Formula & Space group & Theory & Remark & Enthalpy of mixing ΔH_mix from the P3m1 end members Au₃CdPb and Au₃CdSn [meV/atom] \\
\hline
Au9Cd3Sn2Pb & R3 & revPBE & doubtful: the cell and its end members may not have kept one structure & -0.917 \\